Computed values

Within HSE06 with r2SCAN's spin-orbit shift, monolayer PtSeS stacked on monolayer PtTeS is found to have a calculated E<sub>g</sub>(PtTeS) of 1.23 eV and a calculated E<sub>g</sub>(PtSeS) of 2.11 eV.
Within HSE06 with r2SCAN's spin-orbit shift, monolayer MoO<sub>3</sub> stacked on monolayer HfNBr (remark: unreliable, as it has next to no gap) is found to have a calculated E<sub>g</sub>(HfNBr) of 2.97 eV and a calculated E<sub>g</sub>(MoO<sub>3</sub>) of 3.04 eV.